DFT results

Within r2SCAN+rVV10, hexagonal Laves phase Os2Sc is found to have a m_spin(Os) of 0.00 Bohr magnetons.